With r2SCAN+SOC, we obtain for Laᵢ⁰ in tetragonal La₂TiIr₄Ge₃ (space group P4̄m2, #115) (supercell size: 30 atoms) (remark: doubtful: the average over energy may be far from the value at the Fermi level itself, and can even change the other way) an average DOS within approximately ±0.4 eV of the Fermi level of 0.529 states/eV per atom.
With DFT-r2SCAN, we obtain for monoclinic TaPtTe₅ (space group P2₁/m, #11) an average DOS within approximately ±0.4 eV of the Fermi level of 0.254 states/eV per atom.
Calculations on Cᵢ⁰ in tetragonal Y₂AuIn₈ (space group P4/mmm, #123) (supercell size: 33 atoms) with DFT-PBEsol yield an average DOS within approximately ±0.4 eV of the Fermi level of 0.406 states/eV per atom.
Calculations on tetragonal FePt₂Ga (space group I4/mmm, #139) with DFT-PBEsol yield an average DOS within approximately ±0.4 eV of the Fermi level of 0.796 states/eV per atom, a spin polarisation near the Fermi level of -67.81 % and a highest spin magnetic moment among all atomic sites of 2.960 μ_B.
With DFT-PBEsol, we obtain for monoclinic Sn₆Si₅C (space group Cm, #8) an average DOS within approximately ±0.4 eV of the Fermi level of 0.145 states/eV per atom.
With DFT-PBEsol, we obtain for Fe substituting for Pt (next to 3 Mg, 5 Pd and 4 Pt) in Mg2Pt3Pd2 (space group C2/m) (1 in 12) an average DOS within approximately ±0.4 eV of the Fermi level of 0.599 states/eV per atom, a spin polarisation near the Fermi level of -11.33 %, a net magnetic moment of the simulation cell (spin only) of 3.877 μ_B and a highest spin magnetic moment among all atomic sites of 3.134 μ_B.
With PBEsol+SOC, we obtain for Mn_Al in hexagonal aluminum diboride (space group P6/mmm, #191) (1-in-24 replacement) an average DOS within approximately ±0.4 eV of the Fermi level of 0.140 states/eV per atom, a net magnetic moment of the simulation cell (spin only) of 2.278 μ_B, a highest spin magnetic moment among all atomic sites of 2.121 μ_B and a largest absolute orbital contribution to an atom's magnetic moment of 0.002 μ_B.
With vdW-DF3-opt1, we obtain for Zr4C3P (space group R-3m) an average DOS within approximately ±0.4 eV of the Fermi level of 0.186 states/eV per atom.
With r2SCAN+rVV10, we obtain for monoclinic Ru₂RhCo₃Al₆ (space group Pm, #6) an average DOS within approximately ±0.4 eV of the Fermi level of 0.328 states/eV per atom.
Calculations on Hf2ZrNbS8 (space group P3m1) with r2SCAN+D3(BJ) yield an average DOS within approximately ±0.4 eV of the Fermi level of 0.209 states/eV per atom.
With N12-SX, we obtain for Au_Mo in trigonal dimolybdenum carbide (space group P3̄1m, #162) (16.7% Au substitution) an average DOS within approximately ±0.4 eV of the Fermi level of 0.348 states/eV per atom.
Calculations on In substituting for Al in La2PtAl3 (space group R-3m) (1 in 12) with DFT-r2SCAN yield an average DOS within approximately ±0.4 eV of the Fermi level of 0.543 states/eV per atom.
With r2SCAN+D3(BJ), we obtain for trigonal SnPt₄Se₁₀ (space group P3̄m1, #164) an average DOS within approximately ±0.4 eV of the Fermi level of 0.162 states/eV per atom.
With AM05, we obtain for tetragonal Mg₂RhAu (space group P4/mmm, #123) an average DOS within approximately ±0.4 eV of the Fermi level of 0.295 states/eV per atom.
With DFT-PBEsol, we obtain for Ge_Sb in rhombohedral BaRh₂Sb (space group R3̄m, #166) (1-in-8 replacement) an average DOS within approximately ±0.4 eV of the Fermi level of 0.511 states/eV per atom.
Calculations on orthorhombic Ag₅Al (space group Pmmn, #59) with DFT-r2SCAN (remark: doubtful) yield an average DOS within approximately ±0.4 eV of the Fermi level of 0.294 states/eV per atom.